First-principles data

Crystal; Case; Functional; Remark; Result
amorphous oxide with a metal composition of In:Ga:Zn = 1:4:1; "O atom (bonded to 1 In, 1 Ga and 1 Zn; 3.86 Å from the defect) at interstitial H (charge -1; as a hydroxyl; nearest metals Ga at 2.5 Å, In at 2.7 Å, In at 2.8 Å, In at 3.2 Å and Ga at 3.2 Å)"; LAK on r2SCAN geometries; "such values missed their lab check; a learned potential made the glass; metals trap two of the electrons, and in HSE06 such forms are almost never as stable as charge +1"; quadrupole coupling C_Q of ¹⁷O 4.72 MHz
Ga-Zn-O in the amorphous phase (Ga:Zn at. ratio 1:1); "O atom (bonded to 1 Ga and 3 Zn; 3.24 Å from the defect) at an O vacancy with one H 2.2 Å away (charge -1; as H on metal; the missing O was bonded to 1 Ga and 3 Zn; the metals nearest to the vacant site are Zn at 1.5 Å, Zn at 1.9 Å, Zn at 2.1 Å, Ga at 2.3 Å and Ga at 3.4 Å)"; r²SCAN; "such values missed their lab check; a learned potential made the glass; the structure isn't a minimum in HSE06; metals trap two of the electrons"; "quadrupole coupling C_Q of ¹⁷O -3.60 MHz; field-gradient asymmetry η 0.78"
Ga-Zn-O in the amorphous phase (Ga:Zn at. ratio 5:1); "O atom (bonded to 2 Ga and 1 Zn; to 3 Ga and 1 Zn without the defect; 3.97 Å from the defect) at an O vacancy (charge 0; the missing O was bonded to 3 Ga; nearest metals Ga at 1.5 Å, Ga at 1.7 Å, Ga at 2.4 Å, Ga at 3.1 Å and Ga at 3.4 Å)"; LAK on r2SCAN geometries; "such values missed their lab check; a learned potential made the glass"; quadrupole coupling C_Q of ¹⁷O 1.96 MHz
In-Zn-O in the amorphous phase (In:Zn at. ratio 2:1); O atom (bonded to 3 In and 1 Zn at 2.07 to 2.20 Å), defect-free, melt-quenched sample 3; r2SCAN with semicore states; "such values missed their lab check; a learned potential made the glass"; quadrupole coupling C_Q of ¹⁷O -2.74 MHz
amorphous oxide with a metal composition of In:Ga:Zn = 2:1:3; O atom (bonded to 1 In and 3 Zn at 1.95 to 2.39 Å), defect-free, melt-quenched sample 3; LAK on r2SCAN geometries; "such values missed their lab check; a learned potential made the glass"; quadrupole coupling C_Q of ¹⁷O -2.14 MHz
amorphous oxide with a metal composition of In:Ga:Zn = 2:3:1; O atom (bonded to 2 In and 2 Zn at 1.97 to 2.21 Å), defect-free, melt-quenched sample 6; LAK on r2SCAN geometries; "such values missed their lab check; a learned potential made the glass"; quadrupole coupling C_Q of ¹⁷O -2.10 MHz
amorphous oxide with a metal composition of In:Ga:Zn = 4:1:1; "O atom (of a hydroxyl; neighbours In at 2.20 Å (which has 6 O), In at 2.21 Å (6 O), In at 2.38 Å (5 O); H at 0.967 Å; 0.97 Å from the defect) at interstitial H (charge +1; as a hydroxyl; nearest metals In at 2.6 Å, In at 2.7 Å, In at 2.7 Å, In at 3.0 Å and In at 3.1 Å)"; LAK on r2SCAN geometries; "such values missed their lab check; a learned potential made the glass"; "quadrupole coupling C_Q of ¹⁷O -6.80 MHz; field-gradient asymmetry η 0.48"
amorphous In-Ga-Zn oxide (In:Ga:Zn = 2:1:1); "O atom (bonded to 1 In, 1 Ga and 1 Zn; to 2 In, 1 Ga and 1 Zn without the defect; 3.31 Å from the defect) at an O vacancy (charge 0; the missing O was bonded to 2 In, 1 Ga and 1 Zn; nearest metals Ga at 2.2 Å, Zn at 2.2 Å, In at 2.3 Å, In at 2.6 Å and In at 3.0 Å)"; HSE06 on r2SCAN geometries; "such values missed their lab check; a learned potential made the glass; includes a lasting rearrangement of the glass"; quadrupole coupling C_Q of ¹⁷O 5.59 MHz
In-Ga-O in the amorphous phase (In:Ga at. ratio 1:5); "O atom (bonded to 1 In and 3 Ga; to 3 Ga without the defect; 2.74 Å from the defect) at interstitial H (charge -1; as H on metal; nearest metals Ga at 1.5 Å, Ga at 2.7 Å, Ga at 2.8 Å, Ga at 2.9 Å and Ga at 3.1 Å)"; HSE06 on r2SCAN geometries; "such values missed their lab check; a learned potential made the glass; usually not the lowest form at this charge"; quadrupole coupling C_Q of ¹⁷O 3.02 MHz
amorphous In-Ga-Zn oxide (In:Ga:Zn = 2:1:2); O atom (bonded to 2 In and 2 Zn at 2.03 to 2.18 Å), defect-free, quenched sample 5; LAK on r2SCAN geometries; "such values missed their lab check; a learned potential made the glass"; quadrupole coupling C_Q of ¹⁷O -2.82 MHz
Ga-Zn-O in the amorphous phase (Ga:Zn at. ratio 1:2); "O atom (bonded to 4 Zn; 3.03 Å from the defect) at interstitial H (charge -1; as H on metal; nearest metals Zn at 1.7 Å, Ga at 1.7 Å, Zn at 2.7 Å, Zn at 3.0 Å and Zn at 3.1 Å)"; LAK on r2SCAN geometries; "such values missed their lab check; a learned potential made the glass; usually not the lowest form at this charge"; quadrupole coupling C_Q of ¹⁷O 4.09 MHz
amorphous Ga-Zn oxide (Ga:Zn = 2:1); "O atom (bonded to 2 Ga and 2 Zn; to 2 Ga and 1 Zn without the defect; 3.01 Å from the defect) at an O vacancy (charge 0; the missing O was bonded to 2 Ga and 1 Zn; nearest metals Ga at 1.6 Å, Zn at 1.8 Å, Ga at 2.3 Å, Ga at 2.5 Å and Zn at 3.4 Å)"; LAK on r2SCAN geometries; "such values missed their lab check; a learned potential made the glass"; quadrupole coupling C_Q of ¹⁷O -2.50 MHz
amorphous form of Ga₂O₃; "O atom (bonded to 3 Ga; 3.99 Å from the defect) at an O vacancy (charge +2; the missing O was bonded to 3 Ga; nearest metals Ga at 2.4 Å, Ga at 2.5 Å, Ga at 2.7 Å, Ga at 3.1 Å and Ga at 3.7 Å)"; LAK on r2SCAN geometries; "such values missed their lab check; a learned potential made the glass; includes a lasting rearrangement of the glass"; quadrupole coupling C_Q of ¹⁷O 4.74 MHz
Ga-Zn-O in the amorphous phase (Ga:Zn at. ratio 1:5); "O atom (bonded to 1 Ga and 3 Zn; 2.66 Å from the defect) at an O vacancy holding two H (charge 0; as two H on metals; the missing O was bonded to 1 Ga and 3 Zn; nearest metals Ga at 1.6 Å, Zn at 2.1 Å, Zn at 2.2 Å, Zn at 3.0 Å and Zn at 3.5 Å)"; r²SCAN; "such values missed their lab check; a learned potential made the glass; includes a lasting rearrangement of the glass"; "quadrupole coupling C_Q of ¹⁷O -2.50 MHz; field-gradient asymmetry η 0.52"
amorphous oxide with a metal composition of In:Ga:Zn = 1:3:2; "O atom (bonded to 3 Ga; 2.83 Å from the defect) at an O vacancy holding one H (charge +1; as H on metal; the missing O was bonded to 3 Ga; nearest metals Ga at 1.8 Å, Ga at 1.8 Å, Ga at 3.3 Å, Ga at 3.4 Å and Ga at 3.4 Å)"; HSE06 on r2SCAN geometries; "such values missed their lab check; a learned potential made the glass"; quadrupole coupling C_Q of ¹⁷O 6.75 MHz
amorphous oxide with a metal composition of In:Ga:Zn = 1:1:2; "O atom (bonded to 2 Ga and 2 Zn; to 1 Ga and 2 Zn without the defect; 3.82 Å from the defect) at an O vacancy (charge +2; the missing O was bonded to 1 Ga and 2 Zn; nearest metals Zn at 2.4 Å, Zn at 2.5 Å, Ga at 3.0 Å, Zn at 3.1 Å and Ga at 3.3 Å)"; LAK on r2SCAN geometries; "such values missed their lab check; a learned potential made the glass"; quadrupole coupling C_Q of ¹⁷O 2.07 MHz